Calculated properties

PBEsol+DMFT gives PdTeI2 (space group P21/m) a largest long-lived d-shell local moment in the paramagnetic state of 0.015 μ_B, a largest instantaneous d-electron local moment of 0.713 μ_B and a mass enhancement factor of 1.011.
PBEsol+DMFT gives La5NiTe2 (space group Pbam) a largest long-lived d-shell local moment in the paramagnetic state of 0.117 μ_B, a largest instantaneous d-electron local moment of 1.047 μ_B and a mass enhancement factor of 1.051.
PBEsol+DMFT gives CoPtF6 (space group R-3) a largest long-lived d-shell local moment in the paramagnetic state of 2.894 μ_B and a largest instantaneous d-electron local moment of 2.916 μ_B.
PBEsol+DMFT predicts that a Ni_{Ge} center (6-fold site) in monoclinic CaGe2O5 (sublattice concentration 1/8) has a largest long-lived d-shell local moment in the paramagnetic state of 0.030 μ_B and a largest instantaneous d-electron local moment of 1.167 μ_B.